DFT results

Calculations on the (111) face of Sc₁₂Co₆In (space group Im-3) with DFT-r2SCAN yield a surface energy γ of 1.5 J/m². Calculations on the (100) face of rock-salt NbC with DFT-r2SCAN yield a surface energy γ of 1.5 J/m². In the lab, NbC (Fm-3m) shows a mean surface energy of 2.35 J/m². Calculations on the (100) face of NbRuB₃ (space group Cmcm) with DFT-r2SCAN yield a molecular H₂O adsorption energy (DFT, r2SCAN) of -0.93 eV. With r2SCAN+rVV10, we obtain for Hf₆ON (space group R-3) a B0 of 163 GPa. With vdW-DF-cx, we obtain for Pd₃Te₄ (space group R-3m) a D_calc of 8.58 g/cm3, a formation energy ΔEcp relative to the most competing phases of 27 meV atom⁻¹ and a DOS(EF) of 0.40 per eV per atom. With DFT-HSE06, we obtain for Ca₂NdTaO₆ (space group Pc) (remark: 4f levels left out) a computed band gap of 6.0 eV. With r2SCAN+U, we obtain for the (121) face of YVO₃ (space group Pnma) a surface energy γ of 1.5 J/m². With r2SCAN, against HSE06's band edges, we obtain for Mgᵢ in calciotantite (CaTa₄O₁₁) an ionisation energy of the defect's deepest level with respect to the closer band edge of 0.63 eV.